DFT results

1. α-Si₃N₄ in P31c, no. 159, substitutional sulfur on the nitrogen site (S_N) (site 1 of 4), 1 in 16: DFT-PBE M_tot per cell 0.999 Bohr magnetons, max. atomic spin moment m_s 0.121 Bohr magnetons
2. Li2GaAlTe4 in I-4, neutral Al vacancy, 32-atom cell: DFT-PBE (remark: doubtful) M_tot per cell 0.917 Bohr magnetons